Compound  Space group  Functional  Result
Sc$_{3}$Mg$_{2}$Al  P4/mmm  DFT (r2SCAN)  average QTAIM atomic volume of Sc 16.1 Å^3; average QTAIM atomic volume of Mg 24.5 Å^3; average QTAIM atomic volume of Al 33.6 Å^3
Sr$_{2}$GeO$_{4}$  P2$_{1}$/m  DFT (r2SCAN)  average QTAIM atomic volume of Sr 17.1 Å^3; average QTAIM atomic volume of Ge 7.8 Å^3; average QTAIM atomic volume of O 17.0 Å^3
KSeO2F  P21/m  DFT (r2SCAN)  average QTAIM atomic volume of K 20.3 Å^3; average QTAIM atomic volume of Se 15.5 Å^3; average QTAIM atomic volume of O 18.6 Å^3; average QTAIM atomic volume of F 16.5 Å^3
Y$_{2}$AlTe  Cmcm  r²SCAN+rVV10  average QTAIM atomic volume of Y 18.1 Å^3; average QTAIM atomic volume of Al 32.1 Å^3; average QTAIM atomic volume of Te 39.7 Å^3
YSc$_{3}$Hf  Pmma  DFT (r2SCAN)  average QTAIM atomic volume of Y 27.3 Å^3; average QTAIM atomic volume of Sc 19.8 Å^3; average QTAIM atomic volume of Hf 39.6 Å^3
Ti3MoIr  Cmcm  DFT (r2SCAN)  average QTAIM atomic volume of Ti 11.0 Å^3; average QTAIM atomic volume of Mo 20.1 Å^3; average QTAIM atomic volume of Ir 24.9 Å^3
Sc$_{3}$As  I-4  DFT (r2SCAN)  average QTAIM atomic volume of Sc 17.9 Å^3; average QTAIM atomic volume of As 31.6 Å^3
MgPdAg2  P4/mmm  DFT (r2SCAN)  average QTAIM atomic volume of Mg 5.8 Å^3; average QTAIM atomic volume of Pd 21.1 Å^3; average QTAIM atomic volume of Ag 19.4 Å^3
CuAgAu4  C2/m  DFT (r2SCAN)  average QTAIM atomic volume of Cu 11.8 Å^3; average QTAIM atomic volume of Ag 15.2 Å^3; average QTAIM atomic volume of Au 18.1 Å^3
RbSr(CO$_{3}$)F  P-6m2  DFT (r2SCAN)  average QTAIM atomic volume of Rb 25.4 Å^3; average QTAIM atomic volume of Sr 16.6 Å^3; average QTAIM atomic volume of C 3.5 Å^3; average QTAIM atomic volume of O 16.1 Å^3; average QTAIM atomic volume of F 18.6 Å^3
Ba$_{2}$AmMoO$_{6}$  C2/m  r²SCAN+U  average QTAIM atomic volume of Ba 23.1 Å^3; average QTAIM atomic volume of Am 16.3 Å^3; average QTAIM atomic volume of Mo 9.5 Å^3; average QTAIM atomic volume of O 13.6 Å^3
Mg$_{2}$RhAl  P4mm  DFT (r2SCAN)  average QTAIM atomic volume of Mg 9.7 Å^3; average QTAIM atomic volume of Rh 31.0 Å^3; average QTAIM atomic volume of Al 18.1 Å^3